First-principles data

At the DFT-PBEsol level, BaSr2W2O9 [R3m] shows a V/N of 13.1 Å³/atom.

According to DFT-HSE06, B2PAs [P-4m2] (at 12 GPa) has a V/N of 11.7 Å³/atom.

At the optB88-vdW level, NiAs-type titanium arsenide shows a V/N of 17.8 Å³/atom.

According to DFT-PBEsol, Ti4WRu3 [I4/mmm] has a V/N of 14.5 Å³/atom.

At the DFT (LDA) level, tetragonal NbAu3 [P4/mmm] shows a V/N of 16.6 Å³/atom.

At the HSE12 level, Ag2CuSbS4 [I-4] shows a V/N of 22.7 Å³/atom.

According to DFT (LDA), trigonal Cs2CoS2F [P-3m1] (+0.75% [0001] uniaxial strain) has a V/N of 20.7 Å³/atom.

At the DFT-r2SCAN level, PdIn [P213] shows a V/N of 17.9 Å³/atom.